DFT results

According to ωB97M-V//r2SCAN+rVV10, GaMe3 adsorbed on bare amorphous Al2O3 (coverage 0.90 per nm², reacted: split into GaC2H6 (on O) and CH3 (on Al), 1 Ga-C bond opened) (remark: not checked against measurements; one small patch, and a learned potential made the glass; other products may be lower) has an energy change on reactive adsorption of the gas-phase molecule (negative if exothermic) of -2.44 eV.